DFT results

Within r2SCAN meta-GGA, tin at a substitutional site neighboring a carbon self-interstitial in cubic diamond (carbon) (charge -2) (remark: such values missed their lab check; one k-point can split like atoms by about 0.3 eV) is found to have an initial-state C 1s binding-energy shift from the perfect crystal (one atom 1.1 Å from the defect's centre) of -4.89 eV, an initial-state C 1s binding-energy shift from the perfect crystal (one atom 1.2 Å from the defect's centre) of -6.86 eV, an initial-state C 1s binding-energy shift from the perfect crystal (one atom 1.3 Å from the defect's centre) of -5.99 eV, an initial-state C 1s binding-energy shift from the perfect crystal (mean over 2 atoms 2.1 Å from the defect's centre) of -2.00 eV, an initial-state C 1s binding-energy shift from the perfect crystal (mean over 2 atoms 2.2 Å from the defect's centre) of -2.43 eV and an initial-state C 1s binding-energy shift from the perfect crystal (mean over 2 atoms 2.6 Å from the defect's centre, the lower in value of 2 sorts there) of -3.08 eV.
Scandium substituting for silicon neighboring an interstitial fluorine atom in 4H-silicon carbide (4H polytype, charge 0, on the C site with 4 Si at 1.89 Å and the Si site with 4 C at 1.88 to 1.89 Å) was studied in r2SCAN meta-GGA (remark: such values missed their lab check), where its initial-state C 1s binding-energy shift from the perfect crystal (one atom 2.2 Å from the defect's centre, the lower in value of 2 sorts there) equals -1.12 eV, its initial-state C 1s binding-energy shift from the perfect crystal (one atom 2.2 Å from the defect's centre, the higher in value of 2 sorts there) equals -1.05 eV, its initial-state C 1s binding-energy shift from the perfect crystal (one atom 2.3 Å from the defect's centre) equals -1.01 eV, its initial-state C 1s binding-energy shift from the perfect crystal (one atom 2.4 Å from the defect's centre) equals 1.78 eV, its initial-state Si 2p binding-energy shift from the perfect crystal (one atom 3.0 Å from the defect's centre) equals -0.17 eV and its initial-state C 1s binding-energy shift from the perfect crystal (one atom 3.1 Å from the defect's centre) equals 0.80 eV.